Within PBEsol on HSE06 geometries, F on As's site in zinc-blende GaAs in F-43m (charge +1, spin 1/2, about Cs symmetry, nucleus: As with 4 Ga at 2.45 to 2.48 Å, 2.48 Å from the atom with the most spin) (remark: this charge is never the stable one) is found to have a quadrupole coupling constant e²qQ/h of ⁷⁵As of 22.6 MHz and a Voronoi spin population of the atom of 0.035 electrons.